Calculated properties

diamond cubic Si (Fd-3m), Al on Si's site next to Pt on Si's site, net spin 0 μB at charge +1 and 1 μB at charge 0 by DFT-r2SCAN (remark: such values missed their lab check) -> relaxation energy (charge +1, from the geometry of charge 0) 0.10 eV, Huang Rhys factor (charge +1, from the geometry of charge 0) 7.4, effective phonon energy (charge +1, along the +1/0 configuration coordinate) 14 meV, relaxation energy (charge 0, from the geometry of charge +1) 0.08 eV, Huang Rhys factor (charge 0, from the geometry of charge +1) 6.0, effective phonon energy (charge 0, along the +1/0 configuration coordinate) 14 meV
wurtzite aluminium nitride, carbon–vacancy defect pair (C_{N}–Vac_{Al}), total spin moment of 0 μB in the 0 charge state and 1 μB in the -1 charge state, with a metastable structure in the -1 charge state by DD-r2SCAN (remark: it has rearranged away from the named sites; one charge is never the lowest (negative U); the same atoms are lower as another defect; such values missed their lab check) -> relaxation energy (charge 0, from the geometry of charge -1) 1.02 eV, Huang Rhys factor (charge 0, from the geometry of charge -1) 13, effective phonon energy (charge 0, along the 0/-1 configuration coordinate) 76 meV, relaxation energy (charge -1, from the geometry of charge 0) 0.98 eV, Huang Rhys factor (charge -1, from the geometry of charge 0) 13, effective phonon energy (charge -1, along the 0/-1 configuration coordinate) 72 meV